{"formula": "InAsO4", "sg": "I-4", "xc": "r2SCAN", "remark": "without LO-TO splitting", "top zone-centre optical mode [cm-1]": 886}
{"formula": "Ta7Pt", "sg": "#139", "case": "-0.5% [100] uniaxial strain", "xc": "HSE06", "remark": "without LO-TO splitting", "top zone-centre optical mode [cm-1]": 195}